Q: What does rev-vdW-DF2 give for the surface reaction CH₃CH₂OH_ads → CH₃CH₂O_ads + H_ads on Mo(110) with 10.7 × 10¹⁴ cm⁻² of preadsorbed F (1.12 nm² cell) (remark: the layer has a lower arrangement that the search missed; the barrier may be too high, as the path starts above the reactants' lowest state)?
A: The O-H bond length in the transition state (breaking bond) is 1.22 Å, the ν‡ (magnitude of the imaginary frequency, fixed slab) is 1263 cm-1, the net Bader charge of the adsorbate at the transition state is -0.24 e and the E_ZPE(TS) − E_ZPE(IS) is -0.20 eV.

Task: estimate the rev-vdW-DF2 result for the loss of one H atom from adsorbed H₂O to the Rh(111) surface, leaving OH* and H*.
Answer: O-H bond length in the transition state (breaking bond) 1.53 Å, ν‡ (magnitude of the imaginary frequency, fixed slab) 895 cm-1, net Bader charge of the adsorbate at the transition state -0.29 e and E_ZPE(TS) − E_ZPE(IS) -0.21 eV

Task: estimate the rev-vdW-DF2 result for the loss of one H atom from adsorbed Ru(OH)F₄ to the Ru(0001) surface, leaving RuOF₄* and H*.
Answer: O-H bond length in the transition state (breaking bond) 1.44 Å, ν‡ (magnitude of the imaginary frequency, fixed slab) 1137 cm-1, net Bader charge of the adsorbate at the transition state -1.53 e and E_ZPE(TS) − E_ZPE(IS) -0.21 eV

Task: estimate the rev-vdW-DF2 result for MoO(OH)Cl₂(a) → MoO₂Cl₂(a) + H(a) on the Si-terminated (110) face of Mo₃Si.
Answer: O-H bond length in the transition state (breaking bond) 1.32 Å, ν‡ (magnitude of the imaginary frequency, fixed slab) 1364 cm-1, net Bader charge of the adsorbate at the transition state -1.49 e and E_ZPE(TS) − E_ZPE(IS) -0.18 eV

Q: What does rev-vdW-DF2 give for fluorine-assisted abstraction H₂O* + F* → HF* + OH* on Ir(111) precovered with 13.6 F per nm² (1.03 nm² cell) (remark: the barrier may be too low, as DFT didn't follow the whole path)?
A: The O-H bond length in the transition state (breaking bond) is 1.93 Å, the forming H-F bond distance at the TS is 0.98 Å, the ν‡ (magnitude of the imaginary frequency, fixed slab) is 511 cm-1, the net Bader charge of the adsorbate at the transition state is -0.14 e and the E_ZPE(TS) − E_ZPE(IS) is -0.08 eV.